Simulation summary

When Pca2₁ ZrO2 with 6.25% Y on cation sites, compensated by vacancies on 1.56% of O sites ((111) film, +1% biaxial strain, Zr30Y2O63 SQS cell, single domain, axis 1 = long axis, axis 3 ∥ P (fluorite reference)) is calculated with PBEsol (remark: not checked against measurements), the elastic constant C44 is 73 GPa, the elastic constant C55 is 63 GPa and the elastic constant C66 is 98 GPa.

We ran HSE06 on r2SCAN+rVV10 geometries on planar-constrained hexagonal h-AlN with 8.33% of the cations replaced by In (in-plane cell vectors of the wurtzite phase's (0001) plane scaled by +3% biaxial strain, one special quasi-random Al44In4N48 cell) (remark: not checked against measurements) and found that its highest filled level relative to the wurtzite film's (aligned at the anions) is 0.94 eV and its lowest empty level relative to the wurtzite film's (aligned at the anions) is 0.77 eV.

When the reaction O-H* + Ge2H6 → O-GeH3* + GeH4 on dehydrated surface of amorphous SiO2 bearing strained, exposed Si centers and 1.4 free OH groups per square nanometer (lateral cell area: 1.45 nm²) is calculated with r2SCAN+rVV10 (remark: one patch of a glass that a learned potential made; the slab has a lower form), the H-Ge distance at the transition state (a bond that the reaction forms) is 2.15 Å, the Ge-O distance at the transition state (a bond that the reaction forms) is 2.03 Å, the O-H distance at the transition state (a bond that the reaction breaks) is 1.04 Å, the Ge-Ge distance at the transition state (a bond that the reaction breaks) is 2.95 Å and the lower bound on the transition state's imaginary frequency is 234 cm-1.

When an F atom (bonded to Si of the surface; accepting an H bond from N) of reacted MoF6 (split into F5H2MoN (with NH2 from the slab, with no bond to the surface) and F (on Si)) on β-Si3N4(0001) surface with 6.0 NH2 and 6.0 NH groups per nm² (0.67 nm⁻² coverage) is calculated with PBEsol ΔSCF on r2SCAN+rVV10 geometries (remark: its lab check passed, but had no case like this; other products may be lower), the core-level F 1s binding energy (from the vacuum level of the adsorbate-free surface, calibrated to one measured line) is 689.66 eV.

We ran PBEsol on wurtzite-structure Al0.83Sc0.17N with 16.7% of its cation sites occupied by In (cell and ions relaxed to zero stress, single Al32Sc8In8N48 SQS cell) (remark: the same calculation in r2SCAN+rVV10 missed its lab check) and found that its electromechanical coupling kt² is 9.8 %.

We ran RPBE//rev-vdW-DF2 on the reaction H2* → 2 H* on Ru(0001) precovered with 5.9 I per nm² (1.02 nm² cell) and found that its activation barrier from the adsorbed reactant is 0.10 eV, its reverse activation barrier from the separately adsorbed products is 0.29 eV, its energy of the transition state relative to the gas-phase reactant is -0.09 eV and its energy of the transition state less that on the clean surface, both relative to the gas is 0.15 eV.

We ran r2SCAN with HSE06 band edges on a Cl substitutional in C (space group Fd-3m) and found that its highest stable charge is 2 e.

We ran r²SCAN on Si substituting for Co at the coincidence interface of Si-terminated CoSi2(111) with Ru(0001) (interfacial area of 0.86 nm² per antisite, 7:13 surface-cell matching, rotated 5.2°, strains of 2% and 2% applied to Ru) (remark: this method missed its lab check; an idealized interface, with no sites tried inside the Ru; the conductor would break within itself first) and found that its Rice-Wang change in the work of separation per antisite atom (negative if embrittling) (antisite atom on the CoSi2 fracture surface) is -0.48 eV and its change in the work of separation per area (antisite atom on the CoSi2 fracture surface) is -0.09 J/m².

When the gas-phase dissociation CH2Br⁺ → CH2⁺ + Br is calculated with ωB97M-V//ωB97X-D3(BJ) (remark: not checked against measurements), the dissociation energy at 0 K is 5.07 eV.

When SiCl2 adspecies on the Si termination of Mo3Si(110) is calculated with r2SCAN+rVV10//rev-vdW-DF2 (remark: the same calculation in rev-vdW-DF2 missed its lab check), the adsorption energy (negative if bound) is -2.67 eV and the formation energy (against HCl(g), SiH4(g) and H2(g)) is -2.59 eV.

When Pt(MeCp)Me3 adsorbed on Si(100)-(2×1), with one H on each dimer atom (coverage 0.85 per nm², intact) is calculated with r2SCAN+rVV10, the deformation energy of the surface is 0.00 eV, the deformation energy of the adsorbate is 0.01 eV, the interaction energy of the deformed adsorbate and surface is -0.51 eV and the nonlocal dispersion term of the adsorption energy is -0.42 eV.

We ran r2SCAN on r2SCAN+rVV10 geometries on the reaction B-C + H2 → B-H + H-C of one molecule with one B-C bond in amorphous SiBCN with 8 at.% H (Si28B24N54C8H10 model) (at one 1.57 Å bond taken as typical, where the attacked boron bonds to 2 N and 1 C and the departing carbon to 2 B and 2 Si, making angles of 108°, 113° and 114° with the bond) (remark: the same calculation in r2SCAN+rVV10 missed its lab check on reaction energies; the glass is a bond-switching model; this glass's gap and easiest reactions may be those of defects) and found that its reaction energy (from the free gas and the empty glass, negative if favourable) is 0.12 eV.